β-Si₃N₄(0001) with OH and NH coverages of 6.0 and 6.0 nm⁻², one impact of a neutral 25 eV Ar atom, incident along the normal, on a line that passes 1.51 Å from H 1.1 Å above the top and 0.44 Å from H 0.5 Å above the top, slab at 0 K, at the moment of the greatest force on the projectile by PBEsol on r2SCAN geometries (remark: not checked against measurements; one trajectory, not a mean) => relative potential energy (reference: substrate at rest, projectile far from the surface) 9.22 eV
a-In-Zn-O (cation ratio In:Zn = 1:5), In atom (bonded to 5 O; 3.08 Å from the defect) at an O vacancy holding two H (charge 0; as two H on metals; the missing O was bonded to 4 Zn; nearest metals Zn at 1.7 Å, Zn at 2.0 Å, Zn at 2.1 Å, Zn at 2.6 Å and In at 3.1 Å) by r²SCAN (remark: not checked against measurements; a learned potential made the glass; with the core hole its sign may differ) => ΔEB(In 1s, initial state) with respect to the pristine-film In average 0.00 eV, change in the atom's initial-state In 1s binding energy on introducing the defect -0.30 eV
single-layer h-BN, reaction NH3 → NH2* + H* (dissociative adsorption), cell area 1.35 nm² by r2SCAN+rVV10 (remark: charges from the smooth valence density) => q_Bader of the atoms that came from the gas, at the transition state -0.14 e, total atomic charge from Bader analysis of the atoms that came from the gas, products adsorbed -0.24 e
the reaction PF2* → PF* + F* on Al/Ru-terminated RuAl(110) by rev-vdW-DF2 (remark: this method missed its lab check) => activation energy (Ea) relative to the adsorbed reactant state 0.25 eV